DFT results

According to DFT-PBEsol, ZrV4N5 (space group Immm, #71) (uniaxial [100] strain of +1.2%) has a calculated electronic band gap of 0.00 eV.